First-principles data

rhombohedral Ca₄Cu₇P₅ in R3m was studied in r²SCAN, where its calculated energy gap equals 0.00 eV.
Within HSE06, ScOF in I41md is found to have a calculated energy gap of 6.46 eV.
orthorhombic CrVTeBr₃ in Pmc2₁ was studied in r2SCAN+U+rVV10, where its calculated energy gap equals 0.56 eV.
scheelite-type NaTcO₄ in I4₁/a was studied in r²SCAN, where its calculated energy gap equals 3.19 eV.